Calculated properties

formula & symmetry & theory & net magnetic moment μ [μ_B/atom] \\
\hline
iron(III) antimonate & Cmmm, #65 & r²SCAN+rVV10 & 0.83 \\